Calculations on PtCu2Al in C2/m, monoclinic with r²SCAN yield a N(E) within ~0.2 eV of EF of 0.279 states/eV per atom and an average electron speed at the Fermi level of 8.806 10⁵ m/s.

Calculations on Al5Si(10-10) in P-62m, hexagonal (4.2 Å thin film) with HSE06 (remark: doubtful) yield a N(E) within ~0.2 eV of EF of 0.434 states/eV per atom.

With LDA, we obtain for the (100) surface of Zr4RhGa in I422 (6.6 Å film) a N(E) within ~0.2 eV of EF of 0.996 states/eV per atom.

With GAM, we obtain for BaMgAg2In(100) in I-4m2, tetragonal (4.5 Å thin film) (remark: doubtful) a N(E) within ~0.2 eV of EF of 0.451 states/eV per atom.

Calculations on VMo4Si3(101) in I4/mcm, tetragonal (10.7 Å thin film) with r2SCAN+SOC yield a N(E) within ~0.2 eV of EF of 0.765 states/eV per atom.

With LDA, we obtain for double perovskite Sr2FeMoO6(100) in I4/m, tetragonal (8.3 Å thin film) (remark: doubtful) a N(E) within ~0.2 eV of EF of 0.253 states/eV per atom, a spin polarization around the Fermi energy of -74.87 % and a largest on-site spin moment of 3.625 μ_B.

With r²SCAN, we obtain for WRu2Ga in P4/mmm, tetragonal a N(E) within ~0.2 eV of EF of 0.573 states/eV per atom and an average electron speed at the Fermi level of 5.035 10⁵ m/s.

With vdW-DF3-opt1, we obtain for TiMo11(010) in Cmmm, orthorhombic (19.9 Å thin film) a N(E) within ~0.2 eV of EF of 0.681 states/eV per atom.

Calculations on the (100) surface of ZrIn2Al in I4/mmm (8.2 Å film) with LDA (remark: doubtful) yield a N(E) within ~0.2 eV of EF of 0.756 states/eV per atom.

Calculations on TiAg2 in P6/mmm, hexagonal with optB86b-vdW yield a N(E) within ~0.2 eV of EF of 0.881 states/eV per atom and an average electron speed at the Fermi level of 3.681 10⁵ m/s.

With r²SCAN, we obtain for TiTaNbIr(110) in F-43m, cubic (11.2 Å thin film) a N(E) within ~0.2 eV of EF of 0.864 states/eV per atom.

With HSE12, we obtain for the (100) surface of SrPdCuGe2 in I-4m2 (8.6 Å film) a N(E) within ~0.2 eV of EF of 0.450 states/eV per atom.

Calculations on AgCuTl2Cl6(100) in I4/mmm, tetragonal (13.7 Å thin film) with r2SCAN+SOC yield a N(E) within ~0.2 eV of EF of 0.218 states/eV per atom.

With r²SCAN, we obtain for LaFeIrSi2(100) in I-4m2, tetragonal (6.1 Å thin film) a N(E) within ~0.2 eV of EF of 0.518 states/eV per atom, a spin polarization around the Fermi energy of 9.38 % and a largest on-site spin moment of 2.627 μ_B.

Calculations on InSn3Bi(010) in P2_1/m, monoclinic (6.0 Å thin film) with r²SCAN yield a N(E) within ~0.2 eV of EF of 0.400 states/eV per atom.

With MS-PBEl, we obtain for a (001) surface slab of ZrTiSi (≈7-Å-thick layer, indices in the ordered crystal's lattice basis) a N(E) within ~0.2 eV of EF of 1.049 states/eV per atom.

Calculations on Ir5Rh4 in I4/mmm, tetragonal with PBEsol yield a N(E) within ~0.2 eV of EF of 0.985 states/eV per atom, an arithmetic mean of the Voigt and Reuss shear moduli of 212.1 GPa, a polycrystalline Young's modulus (Hill) of 528.8 GPa, a C11 of 656.1 GPa, a C12 of 151.0 GPa and a C13 of 237.4 GPa.

Calculations on Si3C in Cmcm, orthorhombic with MS-PBEl yield a N(E) within ~0.2 eV of EF of 0.074 states/eV per atom.

With HSE06, we obtain for the (010) surface of Ca2Mg3Au2Ga in Cm (10.9 Å film) (remark: doubtful) a N(E) within ~0.2 eV of EF of 0.445 states/eV per atom.

Calculations on Ti6Ga2C(111) in Fm-3m, cubic (14.0 Å thin film) with PBEsol yield a N(E) within ~0.2 eV of EF of 1.350 states/eV per atom and a largest on-site spin moment of 0.394 μ_B.

Calculations on the (010) surface of MnFeGe in Pmmn (9.4 Å film) with r²SCAN yield a N(E) within ~0.2 eV of EF of 0.624 states/eV per atom, a spin polarization around the Fermi energy of -39.61 % and a largest on-site spin moment of 4.018 μ_B.

Calculations on the (001) surface of PtNi3Si4 in P21/m (11.3 Å film) with r2SCAN+rVV10 yield a N(E) within ~0.2 eV of EF of 0.305 states/eV per atom.

Calculations on Hf2Te3(11-20) in R-3, rhombohedral (10.3 Å thin film) with MS-PBEl yield a N(E) within ~0.2 eV of EF of 0.437 states/eV per atom.

With PBEsol+SOC, we obtain for EuHg(110) in Pm-3m, cubic (5.4 Å thin film) (remark: doubtful) a N(E) within ~0.2 eV of EF of 1.796 states/eV per atom.